Computed values

Hf0.25Y0.75IrGe (Pnma), random alloy | DFT (r2SCAN) | atomic volume 18.1 Å^3/atom
Mg₂CdSe₃ (Cc, monoclinic), Se antisite on the Cd site (Se_Cd) | r2SCAN+rVV10 with HSE06 band edges | charge-state transition level (-/2-) referenced to the VBM 2.21 eV | charge-state transition level (-/2-) under the CBM 0.68 eV